Crystal & Space group & Method & Result \\
\hline
Sn3Se3S2Te & P1 & rVV10 & shear modulus (VRH average) 15.46 GPa; polycrystalline Young's modulus (Hill) 40.24 GPa; isotropic Poisson ratio (VRH) 0.301 \\
tetragonal Ir₂RhNi & I4̄m2 & PET-OMat-S (machine-learned potential) & shear modulus (VRH average) 143.1 GPa; polycrystalline Young's modulus (Hill) 367.9 GPa; elastic tensor component C11 413.0 GPa; elastic tensor component C12 219.4 GPa; elastic tensor component C13 217.4 GPa; elastic tensor component C33 440.9 GPa \\
tetragonal Sr₂SiO₄ & I4/mmm & SevenNet-l3i5 (machine-learned potential) & shear modulus (VRH average) 71.51 GPa; polycrystalline Young's modulus (Hill) 181.4 GPa; elastic tensor component C11 191.0 GPa; elastic tensor component C12 89.71 GPa; elastic tensor component C13 95.30 GPa; elastic tensor component C33 238.3 GPa \\
trigonal Zr₂RuN₃ & P3̄m1 & PET-OMat-S (machine-learned potential) & shear modulus (VRH average) 137.3 GPa; polycrystalline Young's modulus (Hill) 350.6 GPa; elastic tensor component C11 458.0 GPa; elastic tensor component C12 151.6 GPa; elastic tensor component C13 192.5 GPa; elastic tensor component C33 371.6 GPa \\
monoclinic BeZn₃S₂Se₂ & Pm & PET-MAD-S 1.6 (machine-learned potential) & shear modulus (VRH average) 35.70 GPa; polycrystalline Young's modulus (Hill) 91.72 GPa; isotropic Poisson ratio (VRH) 0.284; polycrystalline longitudinal sound velocity 5.139 km s⁻¹; v_t (polycrystal) 2.821 km s⁻¹; elastic-constant Debye temperature T_D 346.3 K \\
monoclinic MgPbSn₄Se₅S & Pm & DFT-r2SCAN & shear modulus (VRH average) 18.45 GPa; polycrystalline Young's modulus (Hill) 45.64 GPa; maximum zone-centre phonon frequency ω_max of the modelled cell 254.2 1/cm; isotropic Poisson ratio (VRH) 0.237; polycrystalline longitudinal sound velocity 3.037 km s⁻¹; v_t (polycrystal) 1.783 km s⁻¹ \\
AgCuIn2S4 & I-42m & DFT-PBEsol & shear modulus (VRH average) 21.23 GPa; polycrystalline Young's modulus (Hill) 57.85 GPa; elastic tensor component C11 87.65 GPa; elastic tensor component C12 64.32 GPa; elastic tensor component C13 60.91 GPa; elastic tensor component C33 84.55 GPa \\
W2RuPt & P4/mmm & PET-OMAD-S (machine-learned potential) & shear modulus (VRH average) 162.4 GPa; polycrystalline Young's modulus (Hill) 413.7 GPa; elastic tensor component C11 437.5 GPa; elastic tensor component C12 268.8 GPa; elastic tensor component C13 205.6 GPa; elastic tensor component C33 512.2 GPa \\
trigonal Zn₃S₂Te & P3m1 & Stillinger-Weber (force field) & shear modulus (VRH average) 36.95 GPa; polycrystalline Young's modulus (Hill) 99.30 GPa; elastic tensor component C11 190.5 GPa; elastic tensor component C12 95.00 GPa; elastic tensor component C13 69.10 GPa; elastic tensor component C33 131.3 GPa \\
CsCd2GaSe4 & I-42m & SevenNet-0 (machine-learned potential) & shear modulus (VRH average) 9.26 GPa; polycrystalline Young's modulus (Hill) 25.31 GPa; maximum zone-centre phonon frequency ω_max of the modelled cell 230.0 1/cm; isotropic Poisson ratio (VRH) 0.366; polycrystalline longitudinal sound velocity 2.982 km s⁻¹; v_t (polycrystal) 1.369 km s⁻¹ \\
monoclinic Ba₃SrAu₂O₄Cl₂ & Cm & SevenNet-l3i5 (machine-learned potential) & shear modulus (VRH average) 12.24 GPa; polycrystalline Young's modulus (Hill) 33.49 GPa; isotropic Poisson ratio (VRH) 0.368; polycrystalline longitudinal sound velocity 3.255 km s⁻¹; v_t (polycrystal) 1.486 km s⁻¹; elastic-constant Debye temperature T_D 169.0 K \\
cubic TaRhCo₄ & F4̄3m & PET-OMat-S (machine-learned potential) & shear modulus (VRH average) 82.59 GPa; polycrystalline Young's modulus (Hill) 218.4 GPa; elastic tensor component C11 312.1 GPa; elastic tensor component C12 151.2 GPa; elastic tensor component C44 84.08 GPa; isotropic Poisson ratio (VRH) 0.322 \\